formula & symmetry & functional & remark & calculated onset above band gap [eV] & onset of direct absorption at 10 per μm [eV] & direct absorption at 589 nm [per μm] & efficiency of an ideal solar cell 0.5 μm thick by direct absorption [%] \\
\hline
CsBiSiS4 & P21/c & r2SCAN shifted to the HSE06 gap+SOC & - & 0.08 & 2.80 & 0.00 & 8.1 \\
IrNa4O4 & I4/m & r2SCAN shifted to the HSE06 gap & - & 0.03 & 2.50 & 0.00 & 9.1 \\
Sr2AsI & R-3m & r2SCAN+rVV10 shifted to the HSE06 gap & - & 0.18 & 2.74 & 0.00 & 15.1 \\
Tm2GeI2 & R-3m & r2SCAN+rVV10 shifted to the HSE06 gap & 4f levels left out & 0.51 & 1.07 & 24 & 11.1 \\
AmGaO3 & P63/mmc & r2SCAN shifted to the HSE06 gap & - & 0.04 & 2.66 & 0.89 & 18.8 \\
PbTl2Te2 & R-3m & r2SCAN shifted to the HSE06 gap+SOC & - & 0.00 & 0.99 & 79 & 2.6 \\
Cd4TeS3 & R3m & r2SCAN+rVV10 shifted to the HSE06 gap & - & 0.03 & 3.26 & 2.4 & 16.1 \\
HgAgSI & Pmma & r2SCAN+rVV10 shifted to the HSE06 gap & - & 0.18 & 3.44 & 0.00 & 11.3 \\
NiCu2PS4 & I-4 & r2SCAN shifted to the HSE06 gap & - & 0.31 & 1.88 & 15 & 21.9 \\
Pb2BaS3 & Immm & r2SCAN shifted to the HSE06 gap+SOC & - & 0.06 & 1.96 & 16 & 29.6 \\
Cs4ErY3Se8 & R-3m & r2SCAN+rVV10 shifted to the HSE06 gap & 4f levels left out & 0.72 & 3.44 & 0.00 & 1.6 \\
InSbSe & Cm & r2SCAN+rVV10 shifted to the HSE06 gap & - & 0.30 & 1.90 & 14 & 24.4 \\
C12H8F2N2 & P21/c & r2SCAN+rVV10 shifted to the HSE06 gap & - & 0.83 & 3.40 & 0.00 & 2.1 \\
Ag3P11 & Cm & r2SCAN shifted to the HSE06 gap & - & 0.56 & 2.36 & 4.0 & 15.6 \\
Mn2TlRbBr8 & P-3 & r2SCAN+U+rVV10 shifted to the HSE06 gap & - & 0.17 & 2.20 & 8.0 & 23.9 \\
Au2CuFrS2 & C2/m & r2SCAN+rVV10 shifted to the HSE06 gap & - & 0.61 & 3.12 & 0.00 & 6.5 \\
ZnYAsS & R-3m & r2SCAN shifted to the HSE06 gap & - & 0.94 & 2.46 & 5.3 & 12.2 \\
TaOsTlO6 & Cm & r2SCAN shifted to the HSE06 gap & - & 0.14 & 1.12 & 13 & 25.5 \\
GaNa3K6P4 & P63/mmc & r2SCAN+rVV10 shifted to the HSE06 gap & - & 0.17 & 2.57 & 3.6 & 22.7 \\
Ce2CaPN5 & I4/mcm & r2SCAN shifted to the HSE06 gap & - & 0.38 & 2.02 & 15 & 19.9 \\
ZnNaCsTe2 & C2/c & r2SCAN+rVV10 shifted to the HSE06 gap & - & 0.14 & 3.30 & 0.00 & 6.2 \\
Np2AgLiO2Te2 & P-4m2 & r2SCAN shifted to the HSE06 gap & - & 0.08 & 2.67 & 0.00 & 12.6 \\
Sr4PdIr2O9 & P1 & r2SCAN shifted to the HSE06 gap & - & 0.04 & 2.87 & 5.0 & 28.5 \\
PuAgCs2I6 & C2/m & r2SCAN+rVV10 shifted to the HSE06 gap & - & 0.19 & 4.62 & 0.00 & 5.6 \\
NpAg2Na2Te4 & C2/m & r2SCAN+rVV10 shifted to the HSE06 gap & - & 0.42 & 1.64 & 16 & 14.6 \\
MgYbRb2Sb2 & P-4m2 & r2SCAN+rVV10 shifted to the HSE06 gap & - & 0.18 & 2.03 & 11 & 26.2 \\
Rb3VTeSe3 & R3m & r2SCAN+rVV10 shifted to the HSE06 gap & - & 0.03 & 2.28 & 1.6 & 20.8 \\
CuAgBr2 & Cm & r2SCAN+rVV10 shifted to the HSE06 gap & - & 0.26 & 4.22 & 0.00 & 8.2 \\
AgAsO3 & C2/m & r2SCAN shifted to the HSE06 gap & - & 0.80 & 4.61 & 0.52 & 11.6 \\
MoV4Se10 & R3m & r2SCAN+rVV10 shifted to the HSE06 gap & - & 0.45 & 1.41 & 35 & 3.5 \\
CsBiSeS & R3m & r2SCAN+rVV10 shifted to the HSE06 gap & - & 0.66 & 2.71 & 0.00 & 11.3 \\
Li2SrPH & Cmcm & r2SCAN shifted to the HSE06 gap & - & 0.40 & 3.15 & 0.00 & 9.1 \\